DFT results

TiF adsorbed on Al-terminated γ-TiAl(110) precovered with 17.5 Al per nm², periodic surface cell of 1.37 square nanometres; r²SCAN+rVV10//rev-vdW-DF2 (remark: the same calculation in rev-vdW-DF2 missed its lab check on clean surfaces; the slab's lower magnetic state isn't used); formation energy referenced to solid Ti and gas-phase HF and H2 -1.83 eV